At the PET-OMat-S (machine-learned potential) level, W₃VC₂N₂ in R-3m (remark: without LO-TO splitting) shows a maximum zone-center phonon frequency (no LO-TO splitting) of 671 cm-1. According to DFT (r2SCAN), Ta₂VSi₂Ge in Cmmm has a formation enthalpy of -0.17 eV per atom. According to PET-OMat-S (machine-learned potential), Mn₂GaGe in I4mm has a shear modulus (VRH average) of 81.82 GPa, a VRH-averaged elastic modulus E of 201.5 GPa, a C11 of 233.8 GPa, a C12 of 48.91 GPa, a C13 of 79.71 GPa and a C33 of 243.6 GPa. At the DFT (r2SCAN) level, Hg2GaAl in C2/m shows a lowest optical phonon frequency at Γ (imaginary shown as negative) of 34.37 cm-1. At the DFT-PBEsol level, WMo₂ in Cmme shows a dimensionless electron–phonon coupling λ_el-ph of 0.378 and a 300 K electron mean free path of 12.81 nm. According to DFT (r2SCAN), Cd₂AsI in I-42d has an effective mass of electrons of 0.11 mₑ. According to rVV10, ZrSn₂S₄Se₂ in Cm has a formation enthalpy of -0.78 eV per atom. At the DFT (r2SCAN) level, Sn₅Ge₄C₃ in P3m1 shows a calculated bandgap energy of 0.00 eV.